## CoCp2 adsorbed on α-cristobalite SiO2(101) with 4.9 single silanols per nm², molecular adsorption, coverage 0.61 nm⁻²
HSE06-D3//r2SCAN+rVV10 results
remark: the same calculation in r2SCAN+rVV10 missed its lab check
adsorption energy (negative if bound): -0.77 eV